Simulation summary

cubic Li3Sb [No. 225] | GGA-PBEsol | K0: 34 GPa